Computed values

| Formula | Space group | System | Method | Remark | Result |
|---|---|---|---|---|---|
| indium zinc oxide (amorphous, 1 In per 2 Zn) | - | In atom (bonded to 5 O at 2.05 to 2.39 Å), defect-free, quenched sample 6 | HSE06 on r2SCAN geometries | such values missed their lab check, which had only other elements; a learned potential made the glass | quadrupole coupling C_Q of ¹¹⁵In 266 MHz |
| the reaction HCOOH* → COOH* + H* on Mo(110) precovered with 6.2 O per nm² | - | 1.12 nm² cell | rev-vdW-DF2 | this method missed its lab check on clean surfaces' barriers; the barrier may be too high, as the path starts above the reactants' lowest state; the layer rearranges into a higher form than its reference, and a lower one may exist | activation barrier from the adsorbed reactant 0.45 eV |
| a-SiO$_2$ (4.1 OH/nm²) | - | band of the C-H stretch of CH2 bonded to C and N (the 2nd highest in wavenumber of 3 such; one mode per cell) at the reacting site after the step O-H* + SiMe3(NC4H8) → O-SiMe2(NC4H8)* + CH4, 1.5 nm² cell | r2SCAN+rVV10 | such values missed their lab check in r2SCAN+rVV10; one small patch, and a learned potential made the glass; the product may have lower forms | harmonic wavenumber 3015 cm-1; anharmonic wavenumber (Morse estimate) 2887 cm-1; harmonic wavenumber with D in place of H 2199 cm-1 |
| aqueous conversion of [Fe(C8H4O4)(H2O)4]⁺ (octahedral, sextet, ligand bound by 2 carboxyl O) to [Fe(C8H5O4)(OH)(H2O)3]⁺ (octahedral, sextet, ligand bound by 2 carboxyl O, protonated at carboxyl O) | - | balanced by liquid water; ligand, in any protonation state: phthalate | ωB97M-V/SMD//B3LYP-D4 with no outer waters | not checked against measurements | standard Gibbs energy change at 25 °C 10.4 kJ/mol |
| clean monoclinic HfO$_2$($\bar{1}$11) surface | - | C atom (bonded to 3 H and C; one of 3 alike) of intact adsorbed dicobalt hexacarbonyl tert-butylacetylene, coverage 0.76 per nm² | PBEsol ΔSCF on r2SCAN+rVV10 geometries | not checked against measurements; at best metastable, as a reacted form is lower | core-level C 1s binding-energy shift (relative to C bonded to 3 H and C in gaseous CCTBA) -1.02 eV |
| hydrogen interstitial near the interface between orthorhombic HfO$_2$(100) and amorphous SiO$_2$ | - | 6.4 Å into the amorphous SiO2 from interface 1, bonded to 1 O at charge +1, bonded to 1 Si at charge -1, Fermi level at the VBM of orthorhombic HfO2, against H2 molecules | HSE06 | one site in one model; the H stays a proton, with its electrons on the stack's own atoms; not checked against measurements | formation energy (charge 0) 2.28 eV |
| AlH(CH$_3$)$_2$* dissociation to AlH(CH$_3$)* + CH$_3$* on Ni-precovered NiAl(110) (Al/Ni termination, 22.4 Ni adatoms nm⁻²) | - | 0.94 nm² cell | harmonic transition-state theory on RPBE//rev-vdW-DF2 | an adsorbed state may be short-lived; the surface itself rearranges; the program warned about an electronic state; the layer rearranges into a lower form than its reference | log10 of the backward rate constant in s⁻¹ (300 °C, per site at unit coverages) 4.4 |
| cubic C | Fd$\bar{3}$m | Pd at a substitutional site, in its lowest form at each charge | r²SCAN | the spin is unsure | transition level above valence band (+1/0) 1.82 eV; pressure coefficient of the transition level's height above the valence band (+1/0) 4 meV/GPa; pressure coefficient of the transition level's depth below the conduction band (+1/0) 2 meV/GPa |